Simulation summary

Compound & Space group & Theory & Result \\
\hline
CoTi2NbS6 & R-3, #148 & r²SCAN & mean ε2 of the transitions between bands from 800 to 2500 nm 17.6; mean absorption of a small sphere in water from 700 to 1350 nm 7.7 μm² per μm³; mean absorption of a small sphere in water from 400 to 700 nm 16.8 μm² per μm³ \\
Be3WN4(100) surface & P-43m, #215 & r²SCAN & surface energy 2.35 J/m² \\